| Crystal | Case | Theory | Remark | Principal ¹³⁹La hyperfine coupling of smallest magnitude [MHz] | Middle eigenvalue of the ¹³⁹La hyperfine interaction tensor (ordered by absolute value) [MHz] | Lanthanum-139 principal hyperfine constant Azz (largest in magnitude) [MHz] |
|---|---|---|---|---|---|---|
| hexagonal La2O3 | N–N defect pair (N(O)–N(O)), charge -1, spin 1/2, on the O site with 6 La at a mean 2.73 Å and the O site with 4 La at a mean 2.39 Å, about Cs symmetry, nucleus: La with 6 O at 2.37 to 2.80 Å and 1 N at 2.74 Å, 2.74 Å from the atom with the most spin | HSE06 hybrid DFT | this charge is never the stable one; the isotropic part lacks core polarization | -17.5 | -19.6 | -24.3 |